First-principles data

When TiSe2 (R3m) (element: Mg) is calculated with r2SCAN+rVV10, the interstitial magnesium storage capacity is 84 mAh/g.